Within PET-MAD-S 1.6 (machine-learned potential), GeN8Si4Zr (I-4, tetragonal) is found to have an E_f of -1.02 eV atom⁻¹.

Within SCAN, CaCu5-type LaNi5 (P6/mmm) (remark: doubtful: it includes the strain energy of another functional's geometry) is found to have an E_f of -0.25 eV atom⁻¹. In the lab, it shows a formation enthalpy of -157.8 kJ/mol (298 K, direct reaction calorimetry).

Within SevenNet-0 (machine-learned potential), Co2Cu (P-3m1, trigonal) is found to have an E_f of 0.06 eV atom⁻¹.

Cu3Pt2 (R-3m, rhombohedral) was studied in DFT-PBE (remark: doubtful: it includes the strain energy of another functional's geometry), where its E_f equals -0.03 eV atom⁻¹.

Within PET-OMAD-S (machine-learned potential), AlB5N6 (Cm, monoclinic) (remark: doubtful: it includes the strain energy of another functional's geometry) is found to have an E_f of -1.14 eV atom⁻¹.

A sheet of Sn3PbS2Se2 was studied in WC (remark: doubtful: it includes the strain energy of another functional's geometry), where its E_f equals -0.38 eV atom⁻¹.

AlBi2GaO6 (R3, rhombohedral) was studied in WC (remark: doubtful: it includes the strain energy of another functional's geometry), where its E_f equals -1.88 eV atom⁻¹.

Within DFT (LDA), TlSe-type thallium indium telluride (I4/mcm, tetragonal) is found to have an E_f of -0.31 eV atom⁻¹.

Within PET-OMat-S (machine-learned potential), B4CrFe8MnSi2 (I4/m, tetragonal) is found to have an E_f of -0.35 eV atom⁻¹.

Within DFT-PBE, AlCr2O6V (R3, rhombohedral) (remark: not the ground state) is found to have an E_f of -2.24 eV atom⁻¹.

Within AM05, PdPt3Si3SnTi4 (R3m, rhombohedral) (remark: doubtful: it includes the strain energy of another functional's geometry) is found to have an E_f of -0.82 eV atom⁻¹.

BaCeF2O2 (R3m, rhombohedral) was studied in DFT-PBE, where its E_f equals -3.46 eV atom⁻¹.